Computed values

Task: estimate the r²SCAN+rVV10 and r²SCAN result for barium disulfide (BaS2) [C2/c].
Answer: hole polaron effective mass 5.6 m0

Q: What does r²SCAN+rVV10 and r²SCAN give for WMoTe3Se [P-6m2]?
A: The hole polaron effective mass is 0.78 m0.

Q: What does r2SCAN give for Dy3SbO3 [C2/m]?
A: The hole polaron effective mass is 0.50 m0.

Q: What does r²SCAN+rVV10 and r²SCAN give for orthorhombic SiP [Cmc21]?
A: The hole polaron effective mass is 1.1 m0.

Task: estimate the r2SCAN result for copper zinc tin sulphide (Cu2ZnSnS4) [I-4].
Answer: hole polaron effective mass 0.79 m0

Task: estimate the r2SCAN result for ordered BeTe0.5Se0.5 [I-42d].
Answer: hole polaron effective mass 0.63 m0

Task: estimate the r2SCAN result for Mg2ScPN4 [Pmn21].
Answer: hole polaron effective mass 7.4 m0

Task: estimate the r2SCAN result for Zr3N4 [Pnma].
Answer: hole polaron effective mass 1.1 m0

Q: What does r2SCAN give for SrY2S4 [Pnma]?
A: The hole polaron effective mass is 1.8 m0.

Q: What does r2SCAN give for tetragonal spinel lithium zinc niobate?
A: The hole polaron effective mass is 7.7 m0.

Q: What does r²SCAN+rVV10 and r²SCAN give for CdSnAsP [Cc]?
A: The hole polaron effective mass is 0.22 m0.

Task: estimate the r²SCAN+rVV10 and r²SCAN result for zinc telluride (ZnTe) [P63mc].
Answer: hole polaron effective mass 0.78 m0